DFT results

At the MACE-MPA-0 (machine-learned potential) level, cubic TiVFeCo (No. 216) shows a shear modulus (Hill average) of 44.90 GPa, a Young's modulus (Hill average) of 123.2 GPa, an elastic constant C11 of 203.0 GPa, an elastic constant C12 of 139.8 GPa, an elastic constant C44 of 56.84 GPa and a Poisson's ratio (Hill average) of 0.372. At the HSE06+D3 level, rhombohedral Ga2TeS (No. 160) (-3% uniaxial deformation along [1-100]) shows a lattice constant a of 3.775 Å, a lattice constant c of 24.77 Å, a density of 4.784 g/cm³, a mean distance to the nearest neighbour of 2.442 Å, a shortest distance from Ga to its first shell of neighbours of 2.375 Å and a longest distance from Ga to its first shell of neighbours of 2.597 Å.